Simulation summary

When LiLa2AsO6 [C2/m] is calculated with r2SCAN shifted to the HSE06 gap, the refractive index at 589 nm (perpendicular to the bc plane) is 2.06, the refractive index at 589 nm (along b) is 2.07 and the refractive index at 589 nm (along c) is 2.09.